[RPBE-D3//r2SCAN+rVV10] MeOH adsorbed on fluorinated hexagonal La2O3(0001), with 15.0 F per nm², coverage 0.83 per nm², intact (remark: not checked against measurements; one of several forms of this termination; the surface is metastable, as it has a lower form; a bond of the surface opens): binding energy to the surface (negative if bound) = -0.74 eV
[RPBE//rev-vdW-DF2] C₆H₆-precovered Mo(110) (1.7 C₆H₆ per nm²) with adsorbed HI, 1.75 nm² cell (remark: the same calculation in rev-vdW-DF2 missed its lab check on clean surfaces): ΔE_ads (negative for stable adsorption) = -0.22 eV
[ωB97M-V//r2SCAN+rVV10] C2H4 adsorbed on aminated monoclinic HfO2(001), with 3.8 bridging NH2 and 3.8 bridging OH per nm², coverage 0.95 per nm², intact (remark: not checked against measurements; the surface is metastable, as it has a lower form): binding energy to the surface (negative if bound) = -0.39 eV
[r2SCAN+rVV10] EtOH adsorbed on GaN(0001), with three Cl for every four top Ga atoms, coverage 0.95 per nm², intact (remark: not checked against measurements; the slab has an unscreened polarization field; a bond of the surface opens): binding energy to the surface (negative if bound) = -0.82 eV
[r2SCAN+rVV10//rev-vdW-DF2] AlCl₃(ads) on Rh(100) (remark: the same calculation in rev-vdW-DF2 missed its lab check): ΔE_ads (negative for stable adsorption) = -2.83 eV, formation energy with Al(s), HCl(g) and H₂(g) as reference states = -5.95 eV
[rev-vdW-DF2//r2SCAN+rVV10] EtOH adsorbed on α-quartz SiO2(0001) with 9.7 F per nm², coverage 0.70 per nm², intact (remark: not checked against measurements): binding energy to the surface (negative if bound) = -0.41 eV
[optB88-vdW//rev-vdW-DF2] adsorbed SiH₃CH₃ on the silicon-terminated (101̄2) surface of TaSi₂ already bearing 7.9 CH₃ per square nanometer, 1.53 nm² cell (remark: the same calculation in rev-vdW-DF2 missed its lab check on clean surfaces; the surface itself rearranges; the layer rearranges into a lower form than its reference; an adsorbed state may be short-lived): ΔE_ads (negative for stable adsorption) = -0.13 eV
[r2SCAN+rVV10] Hf(NMe2)4 adsorbed on Ge(110), with one H on each top Ge atom, coverage 0.74 per nm², intact (remark: not checked against measurements): binding energy to the surface (negative if bound) = -0.58 eV